Computed values

Substitutional N on the O site paired with substitutional Si on the Hf site in HfZrO$_4$ (Pc, monoclinic) (polar orthorhombic phase, Hf and Zr in alternate (001) planes, charge +2, spin 1/2, on the O site with 2 Hf and 2 Zr at a mean 2.19 Å, about C1 symmetry, nucleus: N with 1 O at 1.36 Å, 1 Si at 1.81 Å and 1 Zr at 2.39 Å, part of the defect and with the most spin) was studied in DD-PBE0 on HSE06 geometries (remark: the sign means little, as η is near 1), where its ¹⁴N quadrupole coupling constant e²qQ/h equals 4.87 MHz.
Within optB88-vdW//rev-vdW-DF2, dissociation of adsorbed MoI into adsorbed Mo and I on Si-terminated Mo$_3$Si(110) precovered with 11.8 Si per nm² (1.35 nm² cell) (remark: the same calculation in rev-vdW-DF2 missed its lab check on clean surfaces' barriers; the barrier may be too high, as the path starts above the reactants' lowest state; the surface itself rearranges) is found to have a change in transition-state energy from the clean surface, with both energies relative to the gas of -0.62 eV.
Within optB88-vdW//rev-vdW-DF2, the elementary step Al(CH$_3$)$_3$I* + * → Al(CH$_3$)$_2$I* + CH$_3$* on Mo(111) (remark: this method puts whole depositions too far uphill) is found to have a reaction energy relative to isolated adsorbed species, without coadsorbate interactions of -1.45 eV.
the reaction SiH3CH3* → SiH2CH3* + H* on Co/Si-terminated CoSi(100) precovered with 1.9 (Cp) per nm² (1.56 nm² cell) was studied in optB88-vdW//rev-vdW-DF2 (remark: not checked against measurements; it may split as it lands), where its reaction energy relative to isolated adsorbed species, without coadsorbate interactions equals -0.26 eV.
P on Ge's site next to Y on Ge's site in alpha-quartz GeO2 (P3121) (charge +1, spin 1/2, about C1 symmetry, nucleus: P with 4 O at 1.49 to 1.56 Å, part of the defect, 3.65 Å from the atom with the most spin) was studied in PBEsol on HSE06 geometries (remark: a lower, rearranged state exists; the isotropic part lacks core polarization; in a test radical the isotropic part was over 25% off the all-electron value), where its ³¹P Fermi contact hyperfine constant equals -0.76 MHz and its b(³¹P) (A∥ = a + 2b) equals 0.51 MHz.
Within PBEsol molecular dynamics, one impact of a neutral 50 eV Ar atom on GaN(0001), with three Cl for every four top Ga atoms (incident along the normal, on a line that passes 1.42 Å from Cl 1.8 Å above the top and 0.16 Å from Ga 0.1 Å below the top, slab at 0 K) (remark: not checked against measurements; one trajectory, not a mean) is found to have an Ar projectile depth at deepest penetration (from the topmost host atom, positive downward) of -0.82 Å and a greatest recoil energy of any of the slab's atoms of 14.66 eV.
Within HSE06 on r2SCAN+rVV10 geometries, Zn-Ge co-doped h-BN-like AlN (25% Zn, 25% Ge of cation sites), constrained to be planar (stress-free, one quasi-random Al24Zn12Ge12N48 cell) (remark: not checked against measurements) is found to have a highest occupied level relative to that of the wurtzite phase, aligned at the anions of 0.47 eV and a shift of the conduction band minimum from its wurtzite-phase value, referenced to the anions of -0.33 eV.
Within HSE06 on r2SCAN geometries, an O atom (bonded to 3 In and 1 Ga; 3.91 Å from the defect) at an O vacancy (charge +2; the missing O was bonded to 2 In and 1 Ga; nearest metals Ga at 2.1 Å, In at 2.4 Å, In at 2.4 Å, Zn at 2.9 Å and In at 3.5 Å) in non-crystalline In–Ga–Zn oxide with [In]:[Ga]:[Zn] = 10:1:1 (remark: such values missed their lab check; a learned potential made the glass) is found to have a NQCC C_Q for ¹⁷O of -2.23 MHz.